[SevenNet-l3i5 (machine-learned potential)] MgSiO3 [No. 12], (100)-oriented surface, 18.5 Å film: γ_surf = 0.14 J/m2
[LAK] CdPSe3 [No. 148]: CBM effective mass = 0.23 m_e
[PET-OMat-S (machine-learned potential)] Co9S8 [No. 139], Zn on the Co site (Zn(Co)) (7-fold site), 1 in 18: substitution energy = 0.73 eV
[HSE06@PBE] MoTe4Br, freestanding sheet: valence band maximum below the vacuum level = 5.30 eV
[PBE0] Cu3TaS2Te2 [Cmm2]: calculated band gap = 2.72 eV
[r2SCAN meta-GGA] Ga2AlN3 [R3], Ge substituting for Ga (site 2 of 2), 1 in 16: substitution energy = 3.07 eV
[r²SCAN+D3(BJ)] Mg3Cd3SeTe5 [No. 156], neutral missing Te atom (v(Te)) (site 1 of 5), 36-atom cell: calculated widest DOS gap near the Fermi level EF = 1.353 eV, calculated energy gap between occupied and unoccupied states = 1.353 eV
[DFT (PBEsol)] 2H-Ag, (0001)-oriented surface, 9.5 Å film: density of states within about 0.2 eV of the Fermi energy = 0.305 states/eV per atom